Calculated properties

compound, space group, system, observed, theory, remark, result
Ti2AlSn, P4/mmm, -, -, PBEsol, -, density of electronic states g(E) within roughly 0.4 eV on either side of the Fermi level 0.770 states/eV per atom
Ta3WSeTe7, Cm, -, -, r²SCAN+rVV10, doubtful: the cell's symmetry or starting geometry may have kept it from a lower structure, cell parameter a 6.278 angstrom; unit-cell edge length b 3.623 angstrom
silver(I) chloride, P42/mnm, "(110) surface plane, d_slab = 12.5 Å", AgCl (Fm-3m): ionisation energy = 6 eV (photoemission threshold), OFR2, "doubtful: the cells may differ in a second way, such as a distortion that only some of them made, so their differences needn't come from the stated change", ionization potential (IP) 6.17 eV
Sr4Pd5Zn3, P-6m2, "Cu atom occupying a Pd lattice site (site 2 of 4), site fraction 1/15", -, r²SCAN, -, density of electronic states g(E) within roughly 0.4 eV on either side of the Fermi level 0.399 states/eV per atom
Sr2IrZn, R3m, -, -, MACE-MPA-0 (machine-learned potential), -, lowest zone-center optical phonon frequency (negative if imaginary) 76.02 1/cm
TiAu3Zn3, R-3, -, -, PBEsol, -, density of electronic states g(E) within roughly 0.4 eV on either side of the Fermi level 0.570 states/eV per atom; degree of spin polarisation around EF 13.16 %; arithmetic mean of the Voigt and Reuss shear moduli 40.44 GPa; VRH-averaged elastic modulus E 110.0 GPa; second-order elastic constant C11 179.0 GPa; second-order elastic constant C12 103.9 GPa
Ti4AlAsN2, P-6m2, "neutral Al-on-Ti antisite (site 1 of 2), 32-atom cell, from the pure elements", -, PET-OMat-S (machine-learned potential), -, formation energy 2.37 eV
tetragonal scheelite bismuth orthovanadate, -, "Pt atom occupying a vanadium lattice site, site fraction 1/4", -, SCAN+rVV10, doubtful: it includes the strain energy of another functional's geometry, ΔE_sub 10.14 eV
Ni6Cu3Sn2Sb, P-3m1, "Li atom occupying a Ni lattice site (next to 4 Cu, 1 Sb and 3 Sn), site fraction 1/24", -, PBEsol, -, density of electronic states g(E) within roughly 0.4 eV on either side of the Fermi level 0.530 states/eV per atom
InGeO3, P-31m, "(10-10) surface, 18.5 Å film", -, SevenNet-0 (machine-learned potential), -, surface energy σ 0.83 J/m2
ordered In0.5Al0.5S, C2, -, -, HSE06, -, calculated Eg^dir 2.240 eV; harmonic mean of the directional hole effective masses 1.023 m₀
SrAu3Ge, C2/m, "neutral vacancy on the Sr sublattice, pure-element reservoirs, 30-atom supercell", -, HSE06, doubtful: it includes the strain energy of another functional's geometry, formation energy 3.07 eV